DFT results

| Crystal | Method | Remark | Ti-C bond length within the adsorbate [Å] | Longest C-C bond length within the adsorbate [Å] |
|---|---|---|---|---|
| Ti(cyclo[CCHCHCHCH])(N(CH3)2)3 adsorbed on Si/Ti-terminated C54-TiSi2(131) (axes a < b < c) | rev-vdW-DF2 | an adsorbate's ring lies on the surface, and has nearly left its metal; some starts fell apart, so it may be short-lived | 2.12 | 1.45 |